First-principles data

When an AgCaGa4(1 1 0) slab (C2/m) (5.1 Å slab) is calculated with HSE06 (remark: doubtful), the mean density of states in a window of roughly ±0.2 eV centred on E_F is 0.317 states/eV per atom.
When a Fe4RhZr5(1 1 0) slab (P4/mmm) (8.9 Å slab) is calculated with GGA-PBEsol, the mean density of states in a window of roughly ±0.2 eV centred on E_F is 0.894 states/eV per atom, the electron spin polarization in an energy window around E_F is -30.17 % and the highest spin moment of any atom is 1.047 μ_B.
We ran GGA-PBEsol on an Al3IrNi2Y3(10-10) slab (P-62m) (12.1 Å slab) and found that its mean density of states in a window of roughly ±0.2 eV centred on E_F is 0.843 states/eV per atom.
We ran r²SCAN on an Au2La3Si4(0 1 0) slab (C2/m) (6.4 Å slab) and found that its mean density of states in a window of roughly ±0.2 eV centred on E_F is 0.540 states/eV per atom.
We ran r²SCAN on an AuSiY(10-10) slab (P-62m) (6.0 Å slab) and found that its mean density of states in a window of roughly ±0.2 eV centred on E_F is 0.484 states/eV per atom.
We ran r²SCAN+SOC on a C2Ge2Nb3Ti(11-20) slab (P3m1) (6.3 Å slab) and found that its mean density of states in a window of roughly ±0.2 eV centred on E_F is 0.434 states/eV per atom.
We ran LDA on an AgCaSr(1 0 0) slab (I4mm) (7.6 Å slab) (remark: doubtful: the cells may differ in a second way, such as a distortion that only some of them made, so their differences needn't come from the stated change) and found that its mean density of states in a window of roughly ±0.2 eV centred on E_F is 0.676 states/eV per atom.
When an AlCu2(10-10) slab (P-3m1) (7.1 Å slab) is calculated with r²SCAN+D3(BJ)-ATM (remark: doubtful: the cells may differ in a second way, such as a distortion that only some of them made, so their differences needn't come from the stated change), the mean density of states in a window of roughly ±0.2 eV centred on E_F is 0.273 states/eV per atom.